PBE0-D3(BJ)//ωB97X-D3(BJ) predicts that the electron-induced heterolytic cleavage RhH(PF3) → Rh(PF3)⁺ + H⁻ in the gas phase (remark: not checked against measurements) has a 0 K thermochemical threshold energy of 9.80 eV.
r2SCAN-D4//ωB97X-D3(BJ) predicts that dissociative electron ionisation of an isolated AlF3(CO) molecule into AlF2(CO)⁺, atomic fluorine and 2 outgoing electrons (remark: not checked against measurements) has a 0 K thermochemical threshold energy of 14.23 eV.
ωB97M-V//ωB97X-D3(BJ) predicts that the gas-phase ion-pair formation e⁻ + Zr(SiMe3)Cl3 → ZrCl3⁻ + SiMe3⁺ + e⁻ (remark: not checked against measurements; a ground state's spin is unsure) has a 0 K thermochemical threshold energy of 7.06 eV.
ωB97M-V//ωB97X-D3(BJ) predicts that the reaction Ir(C2H4)(CO)(g) + e⁻ → Ir(C2H4)(g) + CO⁺(g) + 2e⁻ (remark: not checked against measurements) has a 0 K thermochemical threshold energy of 16.47 eV.
B2GP-PLYP-D3(BJ)//ωB97X-D3(BJ) predicts that the electron-induced heterolytic cleavage SiCl(NCO) → Si(NCO)⁺ + Cl⁻ in the gas phase (remark: not checked against measurements) has a 0 K thermochemical threshold energy of 7.75 eV.
CCSD(T)//ωB97X-D3(BJ) gives the gas-phase ion-pair formation e⁻ + Si(nPr)Cl3 → SiCl3⁻ + nPr⁺ (rearranged) + e⁻ (remark: not checked against measurements) a 0 K thermochemical threshold energy of 8.30 eV.
r2SCAN-D4//ωB97X-D3(BJ) gives the gas-phase dissociative ionization e⁻ + AlF3(PMe3) → AlF3⁺ + PMe3 + 2 e⁻ (remark: not checked against measurements) a 0 K thermochemical threshold energy of 15.36 eV.
CCSD(T)//ωB97X-D3(BJ) gives the gas-phase dissociative ionization e⁻ + GeMe(NH2) → GeMe⁺ + NH2 + 2 e⁻ (remark: not checked against measurements) a 0 K thermochemical threshold energy of 10.81 eV.
B2GP-PLYP-D3(BJ)//ωB97X-D3(BJ) gives the gas-phase ion-pair formation e⁻ + As(NMe2) → As⁻ + NMe2⁺ + e⁻ (remark: not checked against measurements; a ground state's spin is unsure; the ion is taken intact, though it has a lower isomer) a 0 K thermochemical threshold energy of 10.32 eV.
PBE0-D3(BJ)//ωB97X-D3(BJ) predicts that the gas-phase dissociative ionization e⁻ + Hf(OMe)4 → Hf(OMe)3 + OCH3⁺ (rearranged) + 2 e⁻ (remark: not checked against measurements) has a 0 K thermochemical threshold energy of 12.24 eV.
CCSD(T)//ωB97X-D3(BJ) gives F⁻ production by DEA to gas-phase HfF2Cl2 with HfFCl2 as the neutral fragment (remark: not checked against measurements) a 0 K thermochemical threshold energy of 3.55 eV.
PBE0-D3(BJ)//ωB97X-D3(BJ) predicts that the gas-phase dissociative electron attachment e⁻ + Cu(acac)2 → Cu(acac) + acac⁻ (acac: acetylacetonato) (remark: not checked against measurements) has a 0 K thermochemical threshold energy of 0.48 eV.
PBE0-D3(BJ)//ωB97X-D3(BJ) gives the gas-phase dissociative ionization e⁻ + SbMe3 → SbMe2⁺ + CH3 + 2 e⁻ (remark: not checked against measurements) a 0 K thermochemical threshold energy of 9.97 eV.
CCSD(T)//ωB97X-D3(BJ) predicts that the dissociative (e,2e) reaction of gas-phase LaF yielding La⁺ and atomic F (remark: not checked against measurements; an atom's spin-orbit lowering may be too small) has a 0 K thermochemical threshold energy of 12.29 eV.
B2GP-PLYP-D3(BJ)//ωB97X-D3(BJ) predicts that the gas-phase dissociative ionization e⁻ + SiH3(NMe2) → SiH3⁺ + NMe2 + 2 e⁻ (remark: not checked against measurements) has a 0 K thermochemical threshold energy of 11.81 eV.
PBE0-D3(BJ)//ωB97X-D3(BJ) predicts that the gas-phase dissociative electron attachment e⁻ + Pt(allyl)2 → Pt(allyl) + allyl⁻ (remark: not checked against measurements) has a 0 K thermochemical threshold energy of 3.61 eV.
PBE0-D3(BJ)//ωB97X-D3(BJ) predicts that the gas-phase dissociative electron attachment e⁻ + SnCl2(NHMe2) → SnCl2⁻ + HNMe2 (remark: not checked against measurements) has a 0 K thermochemical threshold energy of -0.45 eV.
r2SCAN-D4//ωB97X-D3(BJ) gives the gas-phase dissociative electron attachment e⁻ + La(vinyl)Cl2 → La(vinyl)Cl + Cl⁻ (remark: not checked against measurements) a 0 K thermochemical threshold energy of 1.75 eV.
B2GP-PLYP-D3(BJ)//ωB97X-D3(BJ) gives the gas-phase electron-impact dissociative ionization AsO2Br + e⁻ → O⁺ + AsOBr + 2e⁻ (remark: not checked against measurements) a 0 K thermochemical threshold energy of 16.48 eV.
ωB97M-V//ωB97X-D3(BJ) predicts that the gas-phase dissociative ionization e⁻ + EtCHO → C2H5⁺ + HCO + 2 e⁻ (parent molecule: propanal) has a 0 K thermochemical threshold energy of 11.54 eV.
ωB97M-V//ωB97X-D3(BJ) gives the gas-phase dissociative electron attachment e⁻ + Ru(CO)3(py) → Ru(CO)2(py)⁻ + CO (py: pyridine) (remark: not checked against measurements) a 0 K thermochemical threshold energy of 0.59 eV.
PBE0-D3(BJ)//ωB97X-D3(BJ) predicts that the reaction Ni(CO)2(N2)(g) + e⁻ → Ni(CO)2(g) + N2⁺(g) + 2e⁻ (remark: not checked against measurements) has a 0 K thermochemical threshold energy of 16.37 eV.
B2GP-PLYP-D3(BJ)//ωB97X-D3(BJ) gives the gas-phase dissociative ionization e⁻ + SnH(OMe)3 → SnH(OMe)2 + OCH3⁺ (rearranged) + 2 e⁻ (remark: not checked against measurements) a 0 K thermochemical threshold energy of 10.45 eV.
ωB97M-V//ωB97X-D3(BJ) gives the gas-phase dissociative ionization e⁻ + Hf(NH2)2(NMe2)2 → Hf(NH2)(NMe2)2⁺ + NH2 + 2 e⁻ (remark: not checked against measurements) a 0 K thermochemical threshold energy of 10.06 eV.
B2GP-PLYP-D3(BJ)//ωB97X-D3(BJ) predicts that the electron-induced heterolytic cleavage SiHFClBr → SiHFCl⁺ + Br⁻ in the gas phase (remark: not checked against measurements) has a 0 K thermochemical threshold energy of 8.82 eV.
B2GP-PLYP-D3(BJ)//ωB97X-D3(BJ) predicts that the gas-phase dissociative electron attachment e⁻ + MgCl(SMe) → Mg(SMe) + Cl⁻ (remark: not checked against measurements) has a 0 K thermochemical threshold energy of 1.18 eV.
PBE0-D3(BJ)//ωB97X-D3(BJ) gives the gas-phase electron-impact dissociative ionization TeO2Br + e⁻ → O⁺ + TeOBr + 2e⁻ (remark: not checked against measurements) a 0 K thermochemical threshold energy of 16.20 eV.
B2GP-PLYP-D3(BJ)//ωB97X-D3(BJ) predicts that the gas-phase electron-impact dissociative ionization CH3CHFCH3 + e⁻ → CH3CHFCH2⁺ (rearranged) + H + 2e⁻ (parent molecule: 2-fluoropropane) (remark: this method's mean absolute error is over its lab check's limit) has a 0 K thermochemical threshold energy of 11.13 eV.
ωB97M-V//ωB97X-D3(BJ) gives the gas-phase ion-pair formation e⁻ + Si(vinyl) → Si⁻ + C2H3⁺ + e⁻ (remark: not checked against measurements) a 0 K thermochemical threshold energy of 10.69 eV.
CCSD(T)//ωB97X-D3(BJ) gives the gas-phase dissociative ionization e⁻ + MeOCH2CH2OMe → CH3OCH2CH2OCH2 + H⁺ + 2 e⁻ (parent molecule: 1,2-dimethoxyethane) a 0 K thermochemical threshold energy of 17.70 eV.
r2SCAN-D4//ωB97X-D3(BJ) predicts that dissociative electron ionisation of an isolated SiH2(PH3) molecule into SiH(PH3)⁺, atomic hydrogen and 2 outgoing electrons (remark: not checked against measurements) has a 0 K thermochemical threshold energy of 10.25 eV.
r2SCAN-D4//ωB97X-D3(BJ) predicts that the gas-phase dissociative ionization e⁻ + Ti(MeCp)I3 → Ti(MeCp)I2⁺ + I + 2 e⁻ (remark: not checked against measurements) has a 0 K thermochemical threshold energy of 9.61 eV.